DFT results

Si adatom on Mo(321) was studied in r2SCAN+rVV10//rev-vdW-DF2 (remark: the same calculation in rev-vdW-DF2 missed its lab check), where its formation energy (reference species: SiH4(g), H2(g)) equals -1.89 eV.
the CsCl-type RhAl(110) / 4 atomic planes of rock-salt TiN(001) / CsCl-type RhAl(110) junction (layers given from bottom to top, coincidence supercell of 7:10:7 surface cells, strain ≤ 1%, close-packed directions rotated by 9° then 9° from one crystal to the next) was studied in r2SCAN (remark: an idealized interface), where its interlayer spacing at the bottom RhAl/TiN interface equals 2.51 Å, its minimum Al-N distance at the interface between the lower RhAl and the TiN equals 2.11 Å, its minimum Al-Ti distance at the interface between the lower RhAl and the TiN equals 2.86 Å, its minimum Rh-N distance at the interface between the lower RhAl and the TiN equals 2.24 Å and its minimum Rh-Ti distance at the interface between the lower RhAl and the TiN equals 2.45 Å.
The band of the symmetric Ge-H stretch of GeH2 bonded to Ge and Si (one mode per cell) at the reacting site after the step Ge2H6(g) → Ge2H5* + H* (at neighbouring atoms of two dimers in one row (bare Si and bare Si)) on clean (2 × 1) Si(001) surface (2.4 nm² per periodic cell) was studied in r2SCAN+rVV10 (remark: the product may have lower forms), where its vibrational frequency in the harmonic approximation equals 2122 cm^-1, its anharmonic frequency (Morse estimate) equals 2044 cm^-1 and its harmonic frequency of the deuterated isotopologue (D replacing H) equals 1508 cm^-1.
Within DD-RSH-CAM, interstitial K in alpha-GeTe (space group R3m) (remark: the carriers may be the host's own; a lower state may be missing; the guest may have taken a host atom's site; a further charge may be stable; this method missed its lab check) is found to have an only stable charge state of 1 e.